Crystal & Space group & System & Theory & Remark & Result \\
\hline
GaSb (F-43m) with Ge on 6.25% of the Ga sites (1.1×10²¹ cm⁻³) & - & periodic array of neutral dopants, at the undoped r2SCAN+rVV10 lattice, no spin-orbit coupling & LAK on r2SCAN geometries & the same calculation in HSE06 missed its lab check; the mass is rough, as the band is strongly mixed; the sampled k-points may miss some valleys & optical effective mass of the electrons 0.213 m_e; unscreened plasma energy 2.67 eV \\
single interstitial Zn atom in a-ZrSiO$_4$ & - & average of the lowest-energy sites of the cells & HSE06 on r2SCAN geometries & not checked against measurements; a learned potential made the glass & transition level above valence band (+2/0) 4.13 eV \\
amorphous In-Ga oxide (In:Ga = 1:5) & - & O atom (bonded to 3 Ga; 3.76 Å from the defect) at interstitial H (charge +1; as a hydroxyl; nearest metals Ga at 2.5 Å, Ga at 2.6 Å, In at 2.7 Å, Ga at 3.2 Å and Ga at 3.4 Å) & HSE06 on r2SCAN geometries & such values missed their lab check; a learned potential made the glass; includes a lasting rearrangement of the glass & quadrupole coupling C_Q of ¹⁷O 5.40 MHz \\
hydroxylated monoclinic ZrO2(-111), with 4.5 bridging OH per nm² & - & Cl atom (bonded to Ta) of intact adsorbed TaCl5, coverage 0.75 per nm² & HSE06 ΔSCF on r2SCAN+rVV10 geometries & not checked against measurements; a bond of the surface opens & core-level Cl 2p3/2 binding-energy shift (relative to Cl bonded to Ta in gaseous TaCl5, a mean over 5 such atoms) -3.05 eV \\
amorphous In-Zn-O with In:Zn = 1:3 & - & O atom (bonded to 1 In and 3 Zn; 3.54 Å from the defect) at an O vacancy holding one H (charge -1; as H on metal; the missing O was bonded to 1 In and 3 Zn; nearest metals In at 1.5 Å, Zn at 1.8 Å, Zn at 1.9 Å, Zn at 2.2 Å and In at 3.3 Å) & LAK on r2SCAN geometries & such values missed their lab check; a learned potential made the glass; it may ionize in a larger cell; metals trap two of the electrons, and in HSE06 such forms are almost never as stable as charge +1 & quadrupole coupling C_Q of ¹⁷O -1.33 MHz \\
amorphous NbN with one Nb atom replaced by Pd & - & averaged over the different sites & PBEsol on r2SCAN geometries & not checked against measurements; a learned potential made the glass; some hops end in hardly any well; only 2 sites gave a value; sites were chosen for an easy hop of the host's atom & barrier to hop into a neighbouring Nb vacancy 0.08 eV \\
3C-SiC(001) (2×1), H-covered apart from the site & - & reaction C2H2(g) → C2H2* (addition to dangling bonds; one C atom bonds to the bare site) at a bare Si atom, H on an adjacent Si, 1.52 nm² surface cell & HSE06-D3(BJ)//r2SCAN+rVV10 & r2SCAN+rVV10 missed its lab check on barriers & activation barrier (from the adsorbed state) 0.11 eV; transition-state energy (relative to the separated reactants) -0.11 eV; reverse barrier 1.13 eV; overall barrier (largest rise from any state to a later one) 0.11 eV \\
α-PbO$_2$-type TiO$_2$ co-doped with 1 In on Ti sites and 1 F on O sites in 16 formula units & - & most stable configuration found, fully relaxed cell & HSE06 on r2SCAN+rVV10 geometries & the same calculation in r2SCAN+rVV10 missed its lab check; these methods wrongly put other TiO2 phases below rutile; the α-PbO2-type cell's phonons weren't tested & energy relative to the rutile phase -4.4 meV per formula unit \\
amorphous multicomponent oxide with In, Ga and Zn cations in a mole ratio of 1:2:1 & - & Zn atom (bonded to 4 O; 3.94 Å from the defect) at an O vacancy holding one H (charge +1; as H on metal; the missing O was bonded to 2 In and 1 Ga; nearest metals Ga at 1.9 Å, In at 2.3 Å, In at 2.3 Å, Zn at 3.0 Å and In at 3.7 Å) & HSE06 on r2SCAN geometries & such values missed their lab check; a learned potential made the glass & quadrupole coupling C_Q of ⁶⁷Zn 13.4 MHz \\
Ni substituting for Sc at the coincidence interface of Al3Sc(111) with O-terminated α-quartz SiO2(0001) & - & one solute atom per 0.87 nm², matched at 3:4 surface cells, rotated by 30°, SiO2 strained by 1.7% and 1.7% & PBEsol & the same calculation in r2SCAN missed its lab check; an idealized interface, with no sites tried inside the SiO2; the partner has distorted; a lower structure may exist; the conductor would break within itself first; the fracture surfaces are metastable; the bare oxygen-rich face may have a lower form & Rice-Wang change in the work of separation per solute atom (negative if embrittling) (solute on the Al3Sc fracture surface) -0.50 eV \\
Ni$_2$Al$_3$ & P$\bar{3}$m1 & Mg incorporated on the Ni sublattice, chemical potentials bounded by the elemental phases or spontaneous vacancy formation, competing compounds not considered & RPBE on r2SCAN geometries & not checked against measurements & solution energy (Ni-rich, Mg from bulk Mg) 2.51 eV; solution energy (Al-rich, Mg from bulk Mg) 1.03 eV \\
copper (Cu) & Fm$\bar{3}$m & ordered alloy with Be substituting for 1 of 16 Cu atoms, Cu$_{15}$Be, no net charge, symmetry Im-3m, stretched along [110], other stresses zero & r²SCAN & - & transverse strain (along [001], at 1% tensile strain) -0.9 %; transverse strain (along [001], at 2.5% tensile strain) -2.3 %; transverse strain (along [001], at 5% tensile strain) -4.8 %; transverse strain (along [001], at 6.2% tensile strain) -6.3 %; transverse strain (along [001], at 7.5% tensile strain) -7.9 %; transverse strain (along [001], at 10% tensile strain) -12.1 % \\
amorphous multicomponent oxide with In, Ga and Zn cations in a mole ratio of 1:3:6 & - & O atom (neighbours Zn at 1.91 Å (which has 4 O), In at 2.09 Å (5 O), In at 2.10 Å (5 O); 1.72 Å from the defect) at an O vacancy (charge +2; the missing O was bonded to 3 In and 1 Zn; nearest metals Zn at 2.4 Å, In at 2.4 Å, In at 2.5 Å, In at 2.7 Å and In at 2.9 Å), spectral broadening 1 eV, measured ZnO peak used as the energy calibration standard & r2SCAN with a full core hole & not checked against measurements; a learned potential made the glass; includes a lasting rearrangement of the glass & peak cross-section of the O K-edge absorption (1st of 3 peaks) 1.13 Mb; peak cross-section of the O K-edge absorption (2nd of 3 peaks) 0.51 Mb; peak cross-section of the O K-edge absorption (3rd of 3 peaks) 0.59 Mb \\
bare Mo(110) & - & band of the symmetric Mo-C stretch of C bonded to three Mo, O and W (mixed with the symmetric Mo-O stretch of O bonded to C and three Mo; the lower in wavenumber of 2 such; one mode per cell) at the reacting site after the step W(CO)6 → W(CO)5* + CO*, 1.1 nm² cell & rev-vdW-DF2 & the product may have lower forms & mean length of the stretching bonds 2.327 Å \\
gallium mononitride (GaN) & - & pair made of Li incorporated on the Ga sublattice and S incorporated on the N sublattice, charge state +1, S = 1, approximately Cs symmetry & HSE06 & - & net spin on all the Ga atoms -0.02 electrons; net spin on all the Li atoms 0.07 electrons; net spin on all the N atoms 1.88 electrons; net spin on all the S atoms 0.08 electrons \\
boron nitride (BN) & F$\bar{4}$3m & pair made of C incorporated on the B sublattice and Mg incorporated on the B sublattice, ground-state configuration in each charge state & r²SCAN & not checked against measurements & transition level above valence band (0/-2) 4.91 eV; pressure coefficient of the transition level's height above the valence band (0/-2) 17 meV/GPa; pressure coefficient of the transition level's depth below the conduction band (0/-2) -14 meV/GPa \\
C_O with added H near the a-HfO$_2$/a-In$_2$O$_3$ interface & - & in the amorphous In$_2$O$_3$, 6.4 Å away from interface 1 & HSE06 & one site in one model & net spin moment (charge state +7) 0.00 μB \\
monolayer of MoS2, then modified (S replaced by 2 O: 5.7 per nm²) & - & recoil ejection of SO2 from the surface, E$_{recoil}$ = 1.678 eV applied to SO$_2$ as a whole along the outward surface normal, 2 S-O surface bonds, S 0.71 Å below the topmost atom, 1.40 nm² cell, 0 K, single trajectory, desorbing fragment = kicked atoms and any ligands dragged along, minus those lost & r2SCAN molecular dynamics & may be off, as the trajectory didn't conserve energy well & magnetic moment within the departing fragment's atomic spheres (at 596.02 fs) 0.00 μB \\
In–O bond cleavage in InCl$_2$(H$_2$O)-OIn(OH)$_2$(H$_2$O) (a cluster model of In$_2$O$_3$) by H$_2$O$_2$ in aqueous solution with the reagent's O–O bond left intact & - & 3 additional explicit H₂O, etchant at 1 mol L⁻¹, path starting with binding of the new group at the metal center & r2SCAN-D4/SMD//B3LYP-D4 & this method missed its lab check; includes the metal's uptake of water; the metal may hold too few waters; forms with a further bridge, which can be much lower, were left out & Gibbs energy of the reactant complex relative to the separated reactants (25 °C) -58.8 kJ/mol; Gibbs energy of the first transition state relative to the separated reactants (In-O forms, 25 °C) -45.9 kJ/mol; Gibbs energy of the first intermediate relative to the separated reactants (with the bond whole and a new group other than water on the metal, 25 °C) -63.5 kJ/mol; Gibbs energy of the second intermediate relative to the separated reactants (with the bond whole and a new group other than water on the metal, 25 °C) -62.4 kJ/mol; Gibbs energy of the third transition state relative to the separated reactants (In-O breaks, 25 °C) -29.9 kJ/mol; Gibbs energy of the product complex relative to the separated reactants (25 °C) -43.0 kJ/mol \\
gas-phase reaction CH3CH2NCH2 → CH2NCH2 + CH3 & - & - & a collision-limit estimate on CCSD(T)//PBE0-D3(BJ) with Lindemann falloff & not checked against measurements & log10 of an upper bound on the rate constant in s⁻¹ (300 °C, in 100 Pa of N2) -11.3 \\
F/a-Al$_2$O$_3$ at 7.2 F atoms nm⁻² & - & surface Al atom (bonded to F and 3 O, and to C of the adsorbate; 1.4 Å below the adsorbate-free surface's top heavy atom) beside intact adsorbed GaEt3, θ = 0.90 nm⁻² & HSE06 ΔSCF on r2SCAN+rVV10 geometries & its lab check passed, but had no case like this; one small patch, and a learned potential made the glass; the surface is metastable, as it has a lower form; a bond of the surface opens & core-level Al 2p3/2 binding-energy shift (relative to the substrate's own line) 0.49 eV \\
polar orthorhombic (Pca21) HfO2 with Y on 6.25% of the cation sites and compensating vacancies on 1.56% of the O sites & - & (111) film at 0% biaxial strain, one quasi-random Hf30Y2O63 cell, uniform polarization reversal with oxygen crossing the cation planes, through Pbcm & LDA & not checked against measurements & switching barrier 164.0 meV per formula unit; energy of the reversed state relative to the start, with the dopants left in place 2.8 meV per formula unit; spontaneous polarization (half the charge switched along c) 67.0 μC/cm² \\
net reaction Ti(C$_6$H$_6$)$_2$(g) + 2SiH$_3$CH$_3$(g) = TiSi$_2$(s) + C$_6$H$_6$(g) + 4C$_2$H$_2$(g) + 5H$_2$(g) & - & - & optB88-vdW//rev-vdW-DF2 & this method missed its lab check, putting depositions too far uphill & electronic reaction energy 9.31 eV; reaction free energy with each gas at 1 bar (200 °C) 4.02 eV; reaction free energy with each gas at 1 bar (300 °C) 3.08 eV; reaction free energy with each gas at 1 bar (400 °C) 2.12 eV \\
aqueous hydrolysis of GeH$_3$-OH at the Ge–O linkage & - & neat H₂O, associative path, 3 added explicit H₂O & ωB97M-V/SMD//B3LYP-D4 & this method missed its lab check & Gibbs energy of the reactant complex relative to the separated reactants (25 °C) 14.3 kJ/mol; Gibbs energy of the intermediate relative to the separated reactants (adduct, 25 °C) 98.3 kJ/mol; Gibbs energy of the second transition state relative to the separated reactants (Ge-O breaks and 2 H transfers, 25 °C) 99.7 kJ/mol; Gibbs energy of the product complex relative to the separated reactants (25 °C) 12.5 kJ/mol \\